Computed values

Formula; System; Method; Remark; Initial-state Au 4f binding-energy shift with respect to the Au_Si defect with charge -1 [eV]
silicon; interstitial Li paired with Au on a lattice site, charge -2, atom: Au with 4 Si at 2.33 to 2.40 Å and 1 Li at 2.40 Å, part of the defect; r²SCAN ΔSCF; "such values missed their lab check, which had only other elements; the reference defect: the ground state's spin is unsure; one k-point can split like atoms by about 0.3 eV; the frozen core may make Au's shifts too large"; -0.90